Simulation summary

Crystal & System & Theory & Remark & Transition level below conduction band (+1/-1) [eV] \\
\hline
F_O in low-density a-InGaZnO₄ (4.75 g/cm³) & O site with d(O–Ga) = 1.80 Å and d(O–Zn) = 1.91, 2.10 Å in the defect-free cell & HISS & a learned potential made the glass; not checked against measurements; one site in one model & -0.28 \\